DFT results

## trigonal CoIr2 in P-3m1, trigonal, (0001) surface plane, 12.7 Å film
RPBE results
remark: doubtful
net spin moment: 0.6 μ_B/atom

## orthorhombic PdNiGaAs in Pmn21, orthorhombic, (010) surface plane, 11.3 Å film
r²SCAN results
mean nearest-neighbour distance: 2.400 Å
separation of the film's two opposite outermost atomic planes: 10.29 Å
separation of the closest pair of atoms: 2.314 Å

## hexagonal MoSSe in P63mc, hexagonal, two-dimensional (2D) nanosheet, 3 layers
PBE+D3(BJ) results
remark: doubtful
EA: 3.6 eV

## trigonal TaMoCN in P3m1, trigonal, (11-20) surface plane, 8.8 Å film
PBE results
mean nearest-neighbour distance: 2.110 Å
separation of the film's two opposite outermost atomic planes: 7.164 Å
separation of the closest pair of atoms: 2.041 Å

## orthorhombic TlGaSeTe in Fmmm, orthorhombic
HSE06@PBE results
calculated band-gap energy: 0.7 eV

## Sn2GeS5Se, two-dimensional (2D) nanosheet
MACE-MPA-0 (machine-learned potential) results
remark: doubtful: the cell and its end members may not have kept one structure
ΔE_mix vs. isostructural 2D Sn3S5Se and 2D Ge3S5Se: 6.155 meV atom⁻¹

## trigonal TiMo3C2N2 in P-3m1, trigonal
LDA results
calculated band-gap energy: 0.0 eV

## diamond-cubic Ge in Fd-3m, cubic, (111) surface plane, 13.3 Å film, hydrogen-capped
r²SCAN results
VBM depth below vacuum: 4.6 eV

## monoclinic Rb2CaHfSe4 in C2/m, monoclinic, (010) surface plane, 8.1 Å film
LDA results
EA: 2.5 eV

## monoclinic Sn4GeS3Te2 in Cm, monoclinic, neutral Sn monovacancy (V_{Sn}) (site 3 of 4), 30-atom cell
PBEsol results
average outward displacement of the defect's nearest neighbors: 0.169 Å
largest atomic shift in the host crystal: 0.193 Å

## 4H-BaMnO3, neutral Mn monovacancy (V_{Mn}), 40-atom cell
PBEsol results
remark: not the ground state
average outward displacement of the defect's nearest neighbors: 0.186 Å
largest atomic shift in the host crystal: 0.294 Å

## monoclinic HfWO5 in Pm, monoclinic, N substitutional on O (N_{O}) (site 4 of 5), 10% N
revPBE results
remark: doubtful
DOS within ~0.4 eV of E_F: 0.209 states/eV per atom

## monoclinic Sc2AlN3 in C2/m, monoclinic
PBEsol results
wavenumber of the lowest-lying optical phonon at the Brillouin zone centre (negative if imaginary): 166.2 cm^-1

## rhombohedral Ge3Si3N8 in R-3m, rhombohedral, neutral Si monovacancy (V_{Si}), 28-atom cell
PBE+D3(BJ) results
remark: doubtful: the moment doesn't fit the electron count, so bands are partly filled on this k-mesh
calculated largest E_g near the Fermi energy: 1.606 eV
calculated ε(lowest unoccupied) − ε(highest occupied): 0.000 eV

## delta′-LiAl3 in Pm-3m, (311) surface, 12.1 Å film
r²SCAN results
calculated band-gap energy: 0.0 eV

## monoclinic WMoS2Te2 in Cm, monoclinic
PET-OMat-S+D3(BJ) (machine-learned potential) results
remark: without LO-TO splitting
top zone-centre optical mode: 397 cm^-1